Simulation summary

Within PBE0-D3(BJ)//ωB97X-D3(BJ), the product complex of the gas-phase ligand exchange Ti(CH3)Cl3 + AlI3 → Ti(CH3)Cl2I + AlClI2 (singlet) (remark: not checked against measurements) is found to have an enthalpy at 298 K relative to the separated reactants of -64.0 kJ/mol.
the reactant complex of the gas-phase ligand exchange Ta((CH3)3CN)(N(CH3)2)3 + Al(CH3)3 → Ta((CH3)3CN)(N(CH3)2)2(CH3) + Al(N(CH3)2)(CH3)2 (singlet spin state) was studied in PBE0-D3(BJ)//ωB97X-D3(BJ) (remark: not checked against measurements), where its enthalpy at 298 K relative to the separated reactants equals -94.1 kJ/mol.
Within PBE0-D3(BJ)//ωB97X-D3(BJ), the product complex of the gas-phase protolysis Rh(C2H4)2(acac) + HBr → Rh(C2H4)2Br + Hacac (singlet; Hacac: acetylacetone (enol), acac: acetylacetonate) (remark: not checked against measurements) is found to have an enthalpy at 298 K relative to the separated reactants of -63.8 kJ/mol.
the reactant complex of the gas-phase ligand exchange ScHCl2 + AlH3 → ScH2Cl + AlH2Cl (singlet) was studied in ωB97M-V//ωB97X-D3(BJ) (remark: not checked against measurements), where its enthalpy at 298 K relative to the separated reactants equals -176.4 kJ/mol.
the reactant complex of the gas-phase protolysis Ta(CH3)3Cl2 + HCOOH → Ta(HCOO)(CH3)2Cl2 + CH4 (singlet) was studied in ωB97M-V//ωB97X-D3(BJ) (remark: not checked against measurements), where its enthalpy at 298 K relative to the separated reactants equals -39.7 kJ/mol.
the reactant complex of the gas-phase protolysis WCl3F2 + HF → WCl2F3 + HCl (doublet) was studied in PBE0-D3(BJ)//ωB97X-D3(BJ) (remark: not checked against measurements; strong spin-orbit coupling is left out), where its enthalpy at 298 K relative to the separated reactants equals -41.4 kJ/mol.
the reactant complex of the gas-phase protolysis InCl3 + HBr → InBrCl2 + HCl (singlet) was studied in PBE0-D3(BJ)//ωB97X-D3(BJ) (remark: not checked against measurements), where its enthalpy at 298 K relative to the separated reactants equals -33.3 kJ/mol.
Within PW6B95-D3(BJ)//ωB97X-D3(BJ), the product complex (PC) of the gas-phase protolysis reaction RhF6 + CH3C(O)OH → Rh(CH3C(O)O)F5 + HF (S = 3/2) (remark: not checked against measurements) is found to have an enthalpy at 298 K relative to the separated reactants of -122.5 kJ/mol.
the reactant complex of the gas-phase reaction Ru(cymene) + C6H5OH → RuH(OC6H5)(cymene) (triplet; second reactant: a molecular model of a phenolic hydroxyl; surface modeled: an oxidised carbon mask, or a resist; cymene: p-cymene) was studied in ωB97M-V//ωB97X-D3(BJ) (ωB97X-V for some structures) (remark: not checked against measurements), where its enthalpy at 298 K relative to the separated reactants equals -105.0 kJ/mol.
the reactant complex of the gas-phase protolysis MoO2(acac)2 + N2H4 → MoO2(NH2NH)(acac) + Hacac (singlet; Hacac: acetylacetone (enol), acac: acetylacetonate) was studied in ωB97M-V//ωB97X-D3(BJ) (remark: not checked against measurements), where its enthalpy at 298 K relative to the separated reactants equals -34.2 kJ/mol.
Within ωB97M-V//ωB97X-D3(BJ), the product complex for the gas-phase protonolysis reaction IrF6 + PH3 → Ir(PH2)F5 + HF (S = 3/2) (remark: not checked against measurements; strong spin-orbit coupling is left out) is found to have an enthalpy at 298 K relative to the separated reactants of -130.5 kJ/mol.
the pre-reactive complex for the protonolysis reaction Rh(NH2)2Cl + NH3 → Rh(NH2)3 + HCl in the gas phase (singlet spin state) was studied in ωB97M-V//ωB97X-D3(BJ) (remark: not checked against measurements), where its enthalpy at 298 K relative to the separated reactants equals -70.9 kJ/mol.
the product adduct in the gas-phase ligand-exchange reaction of InH(CH3)2 with AlH3 to give InH2(CH3) and AlH2(CH3) (singlet spin state) was studied in r²SCAN-D4//ωB97X-D3(BJ) (remark: not checked against measurements), where its enthalpy at 298 K relative to the separated reactants equals -154.8 kJ/mol.
Within PBE0-D3(BJ)//ωB97X-D3(BJ), the reactant complex of the gas-phase ligand exchange Ti(CH3)CpCl2 + Al(CH3)3 → Ti(CH3)2CpCl + Al(CH3)2Cl (singlet spin state) (remark: not checked against measurements) is found to have an enthalpy at 298 K relative to the separated reactants of -43.2 kJ/mol.
Within ωB97M-V//ωB97X-D3(BJ), the reactant complex of the gas-phase ligand exchange Al(CH3)2Cl + SiH(CH3)3 → AlH(CH3)Cl + Si(CH3)4 (singlet) (remark: not checked against measurements) is found to have an enthalpy at 298 K relative to the separated reactants of -37.9 kJ/mol.
Within PBE0-D3(BJ)//ωB97X-D3(BJ), the initial complex of Hf(C2H5)2F2 with Zn(C2H5)2 on the gas-phase ligand-exchange pathway to Hf(C2H5)3F + Zn(C2H5)F (singlet spin state) (remark: not checked against measurements) is found to have an enthalpy at 298 K relative to the separated reactants of -18.4 kJ/mol.